First-principles data

Compound & Space group & System & Theory & Remark & Result \\
\hline
Ba$_{2}$CN$_{2}$I$_{2}$ & C2/m & - & HSE06 & - & lattice parameter a 10.64 Å; unit-cell edge length b 4.768 Å; length of lattice vector c 8.459 Å; density 4.417 g cm⁻³; average nearest-neighbor distance 2.326 Å; lattice parameter β (conventional cell) 95.22 deg \\
AgCu$_{5}$P & P4/mmm & - & HSE06 & - & electronic density of states near the Fermi level (within about 0.4 eV) 0.197 states/eV per atom \\
PbSnSe$_{2}$ & P2/m & S dopant on a Se site (site 4 of 4), sublattice concentration 1/16 & LDA & - & ΔE$_{sub}$ -0.17 eV \\
Ti$_{5}$Mn$_{4}$Fe & P4/mmm & - & PET-OMat-S (machine-learned potential) & - & cell volume per atom 13.2 A^3/atom \\
Pu2TaRh9 & P-3m1 & (0001) surface, 13.6 Å film & r2SCAN & doubtful & electronic density of states near the Fermi level (within about 0.2 eV) 1.825 states/eV per atom \\
Y$_{2}$Zn$_{2}$Al & P4/mbm & - & r2SCAN & - & density 5.149 g cm⁻³; average nearest-neighbor distance 2.742 Å; lattice parameter a 7.019 Å; length of lattice vector c 4.393 Å; mean separation ⟨d⟩ between aluminum and its 4 closest neighbors 2.767 Å \\
Ga$_{2}$AlAsSb$_{2}$ & Pm & Zn dopant on a Ga site (site 1 of 4), sublattice concentration 1/8 & r2SCAN+D3(BJ)-ATM & - & ΔE$_{sub}$ 0.58 eV \\
Pd$_{2}$AgSn & Fm-3m & - & HSE06 & - & formation energy -0.53 eV atom⁻¹ \\
Nb2Te & C2/m & (110) surface, 10.2 Å film & HSE06 & - & electronic density of states near the Fermi level (within about 0.2 eV) 0.363 states/eV per atom \\
Mg$_{7}$Sn & I4/mmm & Bi dopant on a Sn site, sublattice concentration 1/9 & r2SCAN & - & lattice parameter a 4.457 Å; length of lattice vector c 18.22 Å; mean dopant-site bond length (CN = 12) 3.214 Å; volumetric strain based on volume per atom 0.442 % \\
Zr$_{3}$RhNi$_{2}$Ga$_{3}$ (10-10) surface & P-62m & thickness t = 17.9 Å & vdW-DF2 & - & calculated band-gap energy 0.00 eV \\
PtAu5Cu6 & Immm & - & PBEsol & - & Debye temperature Θ$_{D}$ from the average sound velocity 270.5 K \\
Sc$_{5}$Co$_{2}$Au & Fmmm & Li dopant on an Au site, sublattice concentration 1/4 & r2SCAN & - & ΔE$_{sub}$ 2.64 eV \\
Sr2ScNbO6 & P21/c & (010) surface, 5.7 Å film & PBEsol & - & surface energy 1.10 J/m^2 \\
CsReCl6 & R-3 & - & LDA & - & electronic density of states near the Fermi level (within about 0.2 eV) 0.628 states/eV per atom; spin polarization ratio near the Fermi energy 98.63 %; maximum site-projected spin moment 1.329 μB \\
YCuW2O8 & P2/c & lead atom occupying a copper lattice site, 1 out of 4 & PBEsol & - & ΔE$_{sub}$ 0.14 eV \\